TiWCN in P3, no. 143, neutral vacant W site (next to 3 C and 3 N), simulation box of 36 atoms by r²SCAN (remark: doubtful: the cells may differ in a second way, such as a distortion that only some of them made, so their differences needn't come from the stated change) -> electronic DOS in a window of about ±0.4 eV centered on the Fermi energy 0.375 states/eV per atom
BaIrPdIn2 in Cmme, no. 67, Zn on the In site (5-fold site), 1/12 substitution by PBEsol -> electronic DOS in a window of about ±0.4 eV centered on the Fermi energy 0.522 states/eV per atom
ScZrRuIr in F-43m, no. 216, W on the Sc site, 1/8 substitution by mBEEF -> electronic DOS in a window of about ±0.4 eV centered on the Fermi energy 0.623 states/eV per atom
Fe11AgGe4 in P-43m by r²SCAN -> electronic DOS in a window of about ±0.4 eV centered on the Fermi energy 0.642 states/eV per atom, spin polarization near the Fermi level -43.17 %, largest local magnetic moment (spin contribution) 2.815 μB